Computed values

DFT-HSE06 predicts that the (010) surface of TaWMo2 (space group Immm) (11.2 Å film) has a density of states within about 0.2 eV of the Fermi level of 0.562 states/eV per atom.
SOGGA predicts that the (101) face of Al2CuSe4 (space group #121) (slab thickness = 19.1 Å) has a surface energy of 0.64 J/m2.
DFT-PBEsol gives the (111) face of Ir6Sc2B (space group #225) (slab thickness = 13.8 Å) a computed band gap of 0.00 eV.
DFT-r2SCAN gives the (100) face of MoTi4N4 (space group #87) (slab thickness = 13.2 Å) a surface energy of 2.42 J/m2.